Simulation summary

Mn₃Sb (space group P6₃/mmc) by DFT-r2SCAN => ρ_calc 7.20 g/cm3, formation energy with respect to competing phases 101 meV per atom, E_coh per atom 3.09 eV per atom, Fermi-level density of states 0.69 per eV per atom
RuAl₃(110) slab (space group Pm3̄m) by DFT-r2SCAN => electron work function 4.4 eV
LaHSe (space group P63/mmc) by r2SCANh => theoretical band gap 3.1 eV
GeSiAs (space group R-3m), temperature: 300 by r2SCAN+D4 => r2SCAN BTE lattice thermal conductivity along c at 300 K 3.07 W/mK
Y3Ge7 (space group C2/m) by DFT-r2SCAN => Fermi-level density of states 0.266 per eV per atom
Co₃B (space group Pnma) by DFT-r2SCAN => ρ_calc 8.43 g/cm3, formation energy with respect to competing phases 39 meV per atom, E_coh per atom 5.20 eV per atom, Fermi-level density of states 0.78 per eV per atom; vs lab value: density = 8.131 g/cm³ (X-ray)
SrThAs2 (space group I41/amd), temperature: 300, grain: 50 by Boltzmann equation in PET-MAD, on a structure that the potential relaxed and DFT didn't => MLIP-BTE ⟨κ_lat⟩ at 300 K 6.66 W/mK, largest eigenvalue of the κl tensor at 300 K (MLIP + BTE) 7.99 W/mK, lowest directional lattice thermal conductivity at 300 K from the Boltzmann transport equation with a machine-learning interatomic potential 4.00 W/mK, ratio of maximum to minimum directional lattice thermal conductivity at 300 K from the Boltzmann transport equation with a machine learning interatomic potential 2.00, average isotopically pure lattice thermal conductivity at 300 K (BTE, machine-learning potential) 6.68 W/mK, average phonon broadening relative to mode frequency at 300 K from the BTE with a machine-learning force field 0.90 %
Mn2Co4AlSi (space group R-3m), double counting: fixed, bands: r2scan, kelvin: 600 by r2SCAN+DMFT at 600 K with a fixed double counting, paramagnetic, with an assumed rate for phonons => DMFT-calculated specific electrical resistance at 600 K 195 uOhm cm, thermopower S (DMFT, PM phase, 600 K) -4 μV/K